Pd2GeSi in P21/m, No. 11 by GGA-PBEsol → shortest Pd–X distance (X in the first shell) 2.424 Å, longest Pd–X distance (X = first-shell neighbor) 3.028 Å
PtPdNi2Si4 in Pm, No. 6 by DFT-LDA → shortest Pd–X distance (X in the first shell) 2.412 Å, longest Pd–X distance (X = first-shell neighbor) 2.836 Å